Ge [Fd-3m, no. 227], ordered alloy with Si on 1 of 8 Ge sites, neutral Ge7Si cell of symmetry P-43m, in shear on (111) along [11-2], other stresses relaxed; r2SCAN; strain normal to the shear plane at 1.4% shear strain: 0.0 %; strain normal to the shear plane at 3.5% shear strain: 0.0 %; strain normal to the shear plane at 7% shear strain: 0.1 %; strain normal to the shear plane at 10.5% shear strain: 0.2 %; strain normal to the shear plane at 14% shear strain: 0.3 %; strain normal to the shear plane at 17.5% shear strain: 0.4 %
gas-phase silyl group transfer between SiH(CH3)3 and SiH4 producing CH3SiH(CH3)SiH3 and CH4; transition-state theory with Eckart tunneling on CCSD(T)//ωB97X-D3(BJ) (remark: not checked against measurements); log10 rate constant (cm3 molecule-1 s-1, 100 °C, high-P limit): -58.1; log10 rate constant (cm3 molecule-1 s-1, 200 °C, high-P limit): -48.5; log10 rate constant (cm3 molecule-1 s-1, 300 °C, high-P limit): -42.2; log10 rate constant (cm3 molecule-1 s-1, 400 °C, high-P limit): -37.7
gas-phase dissociation InCl2(NHtBu) → InCl(NHtBu) + Cl; r2SCAN-D4//ωB97X-D3(BJ) (remark: not checked against measurements); bond strength (BDE, 0 K): 3.75 eV
Si–Si bond scission by OH⁻ in water for the silicon model cluster SiH2(OH)–Si(OH)3, 3 further explicit waters, etchant at 1 mol/L, associative path; PBE0-D3(BJ)/SMD//B3LYP-D4 (remark: this method missed its lab check); Gibbs energy ΔG of the post-reactive complex relative to the reactants at infinite separation (25 °C): -132.7 kJ mol⁻¹